{"compound": "tetragonal SrC2", "system": "yttrium at the strontium position (Y_Sr), on 1 of 8 sublattice sites", "method": "PBE", "remark": "doubtful: the moment doesn't fit the electron count, so bands are partly filled on this k-mesh", "total magnetic moment per cell [μ_B]": 0.533, "maximum local spin moment [μ_B]": 0.047}
{"compound": "cubic InAs", "space_group": "F-43m", "system": "neutral arsenic monovacancy (V_As), As-rich limit, 32-atom supercell", "method": "PBE", "ΔEf [eV]": 2.56}